HSE06 predicts that Rb₂HoYO₄ (P3̄m1, trigonal) (remark: 4f levels left out) has a calculated band gap of 5.33 eV.
r2SCAN+rVV10 gives Sn₅GeTe₇ (C2/m, monoclinic) a volume of 31.6 Å³/atom.
r2SCAN gives Sc₄CoRhCu₂ (R3̄m, rhombohedral) a nearest neighbours (Sc–Cu) of 2.73 Å, a nearest neighbours (Sc–Co) of 2.76 Å and a nearest neighbours (Sc–Rh) of 2.79 Å.
r2SCAN predicts that YMgAl₃ (Cmcm, orthorhombic) has an electrons per atom (filled shells, Y 4d) of 2.4, a band centre from the Fermi level (filled shells, Y 4d) of -2.19 eV, an electrons per atom (filled shells, Al 3p) of 2.4 and a band centre from the Fermi level (filled shells, Al 3p) of -2.92 eV.
r2SCAN predicts that MnPa₂Se₆ (P2₁/c, monoclinic) has an energy of formation of -1.37 eV/atom.
r2SCAN predicts that Mg4Pd5Cu (P4/mmm) has a states at the Fermi level per eV per atom of its element (Pd 4d) of 0.15 and a states at the Fermi level per eV per atom of its element (Cu 3d) of 0.10.
r2SCAN gives TaVW (Imma, orthorhombic) a nearest neighbours (V–V) of 2.55 Å, a nearest neighbours (V–W) of 2.57 Å and a nearest neighbours (Ta–W) of 3.01 Å.
r2SCAN predicts that Mg₂VPt₃Sb₃ (Cc, monoclinic) has a nearest neighbours (V–Pt) of 2.53 Å, a nearest neighbours (Pt–Sb) of 2.66 Å and a nearest neighbours (Mg–Pt) of 2.73 Å.
r2SCAN predicts that WPt12Zn3 (P4/mmm) has a mean Bader basin volume (W) of 12.2 Å³, a mean Bader basin volume (Pt) of 16.4 Å³ and a mean Bader basin volume (Zn) of 9.9 Å³.
HSE06 predicts that LiBaCeSe3 (Cmcm) has a calculated band gap of 2.47 eV.
r2SCAN predicts that RhCuAgZn (F4̄3m, cubic) has a nearest neighbours (Cu–Ag) of 2.61 Å and a nearest neighbours (Rh–Zn) of 2.61 Å.
r2SCAN predicts that Y6MnS8 (Fm-3m) has a mean Bader basin volume (Y) of 15.0 Å³, a mean Bader basin volume (Mn) of 11.9 Å³ and a mean Bader basin volume (S) of 28.6 Å³.
r2SCAN predicts that Zr₃Ti₂Al₄ (C2/m, monoclinic) has a net moment of 0.00 μB/atom.
r2SCAN+U+rVV10 predicts that NaYCoCl6 (P-31c) has an energy of formation of -1.97 eV/atom.
r2SCAN gives MnNi9Al2 (P4/mmm) an absorption of a small sphere in water (400 to 700 nm) of 15 μm²/μm³ and an absorption of a small sphere in water (700 to 1350 nm) of 4.2 μm²/μm³.
r2SCAN predicts that ScAg6Si2 (P4/mmm) has a permittivity at 633 nm (ε1) of -4.9 and a permittivity at 633 nm (ε2) of 12.
r2SCAN+rVV10 predicts that La₆SnSe₅ (C2/m, monoclinic) has an absorption of a small sphere in water (400 to 700 nm) of 21 μm²/μm³ and an absorption of a small sphere in water (700 to 1350 nm) of 18 μm²/μm³.
r2SCAN+rVV10 gives the Mössbauer signal from 193Ir nuclei in iridium diselenide (P1̄, triclinic) an isomer shift against Ir metal (Ir) of -0.39 mm/s.
r2SCAN predicts that HfZrPtCu (Amm2, orthorhombic) has a states at the Fermi level per eV per atom of its element (Hf 5d) of 0.72, a states at the Fermi level per eV per atom of its element (Zr 4d) of 1.23, a states at the Fermi level per eV per atom of its element (Pt 5d) of 0.16 and a states at the Fermi level per eV per atom of its element (Cu 3d) of 0.14.
r2SCAN gives Zn₂In₃ (P6₃/mmc, hexagonal) a volume of 22.5 Å³/atom.
r2SCAN predicts that Ba₂EuWO₆ (R3̄, rhombohedral) has a magnetisation of 0.52 T and a spin polarisation at Fermi level of 100 %.
HSE06 gives GaTi₂V₂Se₈ (Imm2, orthorhombic) a calculated band gap of 0.93 eV.
r2SCAN gives CaZn2F6 (P-31m) an electron mass (in the ab plane) of 0.53 m_e and an electron mass (along c) of 0.59 m_e.
r2SCAN shifted to the HSE06 gap predicts that SnPO₄ (C2/m, monoclinic) has a refractive index at 589 nm (along b) of 1.82, a refractive index at 589 nm (at 16° from a) of 1.83 and a refractive index at 589 nm (at 14° from c) of 1.89.
HSE06 gives CaYAgS3 (C2/m) a calculated least direct gap of 1.63 eV and a calculated band gap with spin-orbit coupling of 1.58 eV.
r2SCAN predicts that Ca₃Pd₈Ag (R3m, rhombohedral) has a reflectance (450 nm) of 49 %, a reflectance (550 nm) of 56 %, a reflectance (633 nm) of 62 % and a reflectance (650 nm) of 62 %.
r2SCAN predicts that Sr2ZnIrO6 (I4/m) has a sizes of spin moments (with spin-orbit coupling, Ir) of 1.07 μB and a sizes of spin moments (with spin-orbit coupling, O) of 0.16 μB.
r2SCAN+rVV10 gives CsGaSe₂-mC64 a nearest neighbours (Ga–Se) of 2.39 Å and a nearest neighbours (Cs–Se) of 3.60 Å.
r2SCAN+rVV10 predicts that Tl₂AuBr₄ (P4/mmm, tetragonal) has an energy of formation of -0.60 eV/atom.
r2SCAN predicts that Gd₄Co₃Ga₁₆ (P4/mmm, tetragonal) has a shear modulus of 66.3 GPa, a Young's modulus of 161 GPa, a Poisson ratio of 0.22, a density of 8.02 g/cm³, a hydrostatic bulk modulus of 94.9 GPa and a universal anisotropy index of 0.09.
r2SCAN gives Y₄AuSeS₂ (P2/m, monoclinic) an energy of formation of -1.85 eV/atom.
GW (G0W0@r2SCAN) gives lüneburgite (Mg₃[BPO₄(OH)₃]₂·6H₂O) a calculated band gap of 9.06 eV.